compound & functional & remark & result \\
\hline
I4/mmm SnF4(001) on P63/mmc LaSeF(10-10) & r²SCAN+rVV10 with HSE06 band edges & - & band offset VBM(film) − VBM(substrate) -5.10 eV; band offset CBM(film) − CBM(substrate) -2.00 eV \\
cubic scandium fluoride & a fit to the RPA's screening (on r²SCAN's bands) & - & inverse screening length 1.34 Å⁻¹ \\
MnAl(101)/Al4CO4(010) interface & r²SCAN+rVV10 with HSE06 band edges & this method failed a lab check: a barrier's change between two metals on one substrate & n-type barrier height 1.43 eV; p-type barrier height 3.78 eV \\
MgF2(110) deposited on 4H SiC(10-10) & r²SCAN+rVV10 & - & work of interfacial separation 0.712 J/m^2; minimum distance across the interface d_min 1.72 Å; interfacial dipole energy -0.757 eV \\